## bare (110) face of tungsten, reaction C3H7O* + H2 → iPrOH + H* at a full inhibitor layer of isopropanol (bound by iPrOH → C3H7O* + ½ H2; 4.0 per nm²), 1.48 nm² surface unit cell, gas-phase pressure of 10 Pa
transition-state theory on r2SCAN+rVV10 results
remark: this method missed its lab check on layers' densities and losses; a barrierless path may exist; a higher saddle may lie on the way
log10 of the reverse rate constant in s⁻¹ at 250 °C: 12.7
log10 of the reactive uptake coefficient at 250 °C: -5.5

## clean (100)-oriented TiN surface, reaction Mn(EtCp)2 → Mn(EtCp)* + EtCp* (Mn(EtCp)2 = bis(ethylcyclopentadienyl)manganese), 1.16 nm² surface unit cell, gas-phase pressure of 10 Pa
transition-state theory on rev-vdW-DF2//r2SCAN+rVV10 results
remark: this method missed its lab check on sticking probabilities; a higher saddle may lie on the way; a lower path may exist; a structure isn't fully relaxed; crowded by its periodic images; the adsorbed molecule has a nearly broken bond; the gas's spin state is unsure
lg(r_f / s⁻¹) per site, reverse reaction excluded, T = 250 °C: 4.2

## amorphous HfO2 with 6.7 OH/nm², reaction O-H* + Hf(NO3)4 → O-Hf(NO3)3* + HNO3 at a full inhibitor layer of (dimethylamino)trimethylsilane (bound by SiMe3(NMe2) + H* → SiC3H9* + C2H7N; 2.5 per nm²), less one molecule per cell,, cell footprint 1.19 nm²
HSE06-D3(BJ)//r2SCAN+rVV10 results
remark: not checked against measurements; one patch of a glass that a learned potential made
energy of the separated products relative to the separated reactants: -1.41 eV

## bare Ru(0001), reaction [C2H2O2]H* + RuO4 → [C2H2O2]ORuO2(OH)* at a full inhibitor layer of acetic acid (bound by AcOH → C2H3O2* + ½ H2; 7.6 per nm²), 1.57 nm² cell, gas at 10 Pa
transition-state theory on rev-vdW-DF2//r2SCAN+rVV10 results
remark: not checked against measurements; each molecule is taken to wait as the bound ion; from a constrained structure, not a true saddle; with estimated vibrations
log10 of the reverse rate constant in s⁻¹ at 250 °C: 1.8

## amorphous Al2O3 with 7.2 OH/nm², reaction O-[C3H9Si]* + InMe3 → O-InMe2* + [C3H9Si]Me (InMe3 = trimethylindium) at a full inhibitor layer of (dimethylamino)trimethylsilane (bound by SiMe3(NMe2) + H* → SiC3H9* + C2H7N; 2.7 per nm²), cell footprint 1.11 nm²
rev-vdW-DF2//r2SCAN+rVV10 results
remark: not checked against measurements; one patch of a glass that a learned potential made; the slab has a lower form
apparent barrier (transition state vs. separated reactants): 1.39 eV
E_TS − E_IS, with the adsorbed state as initial state (IS): 1.99 eV
reaction energy from the separated reactants to the adsorbed products: -0.04 eV
energy of the separated products relative to the separated reactants: 0.46 eV

## clean CoSi2(111) terminated by a Si-Co-Si trilayer, MoO2Cl2 adsorbed on a full inhibitor layer of aniline (bound by aniline → C6H6N* + H*; 3.6 per nm²), less one molecule per cell,, 1.10 nm² surface unit cell, gas-phase pressure of 10 Pa
transition-state theory on optB88-vdW//r2SCAN+rVV10 results
remark: not checked against measurements; with estimated vibrations
base-10 logarithm of the equilibrium fractional coverage of the intact adsorbate at 400 °C, without reactions: 0.0

## methylated a-SiO2 (SiOCH model) with 2.8 Si-CH3 and 1.4 OH per nm², Si(NCO)4 adsorbed, cell footprint 1.45 nm²
transition-state theory on ωB97M-V//r2SCAN+rVV10 results
remark: not checked against measurements; one patch of a glass that a learned potential made; the slab may have a lower form
activation energy for molecular desorption from the Arrhenius equation at 250 °C: 0.87 eV
150 °C rate constant for desorption as the intact molecule, as log10(k/s⁻¹): 9.1
250 °C rate constant for desorption as the intact molecule, as log10(k/s⁻¹): 11.1
350 °C rate constant for desorption as the intact molecule, as log10(k/s⁻¹): 12.4

## bare Cu(111), reaction TiI4 → TiI3* + I* at a full inhibitor layer of aniline (bound by aniline → C6H6N* + ½ H2; 5.4 per nm²), less one molecule per cell,, 1.48 nm² cell
r2SCAN+rVV10 results
Ti–I distance between the reacting atoms in the transition state: 2.99 Å
I–Cu distance between the reacting atoms in the transition state: 3.64 Å

## amorphous Si3N4 with 4.3 NH2 and 4.3 NH per nm², carrying the product of RuCpEt(CO)2 → RuC9H10O2* (with new covalent bonds), H2 adsorbed, cell footprint 1.16 nm²
transition-state theory on r2SCAN+rVV10 results
remark: not checked against measurements; one patch of a glass that a learned potential made; the reference surface relaxed to a lower form; the slab has a lower form
350 °C rate constant for desorption as the intact molecule, as log10(k/s⁻¹): 13.1
450 °C rate constant for desorption as the intact molecule, as log10(k/s⁻¹): 13.1

## amorphous WO3 with 4.1 OH per nm² (a model of tungsten's native oxide), HfCl4 adsorbed on a full inhibitor layer of trimethoxy(propyl)silane (bound by Si(nPr)(OMe)3 + H* → SiC5H13O2* + CH4O; 2.0 per nm²), 1.46 nm² cell
r2SCAN+rVV10 results
remark: one patch of a glass that a learned potential made
nearest-neighbour distance from the molecule's Hf to inhibitor O: 2.19 Å
precursor Hf height above the top non-hydrogen atom of the undisturbed layer: -0.7 Å
net Bader charge of the adsorbed molecule: -0.07 e

## Si(100)(2×1) saturated with one NH2/H pair per dimer (all NH2 on one side of the row), reaction N-H* + Ru(dmbd)(CO)3 → N-Ru(CO)3(dmbd·H)* (Ru(dmbd)(CO)3 = tricarbonyl(2,3-dimethylbutadiene)ruthenium), cell footprint 1.18 nm²
r2SCAN+rVV10 results
remark: not checked against measurements
reaction energy from the separated reactants to the adsorbed products: 0.56 eV

## bare (110) face of molybdenum, Mo(CO)6 adsorbed on a full inhibitor layer of butyltrihydroxysilane (bound by Si(nBu)(OH)3 → SiC4H11O3* + ½ H2; 5.2 per nm²), cell footprint 1.54 nm²
optB88-vdW//r2SCAN+rVV10 results
remark: not checked against measurements; the reference layer relaxed to a lower form
molecular adsorption energy (negative if bound): -0.54 eV